Simulation summary

## Ga3 Nb2 in No. 83
r²SCAN results
distance between nearest gallium atoms: 2.60 angstrom
Nb–Ga nearest-neighbor distance: 2.64 angstrom

## F4 K2 O2 Pu1 in No. 12
r²SCAN results
E_hull: 17 meV per atom
E_coh: 4.65 eV atom⁻¹
ρ: 4.90 g/cc
ΔE_f with SOC: -3.115 eV atom⁻¹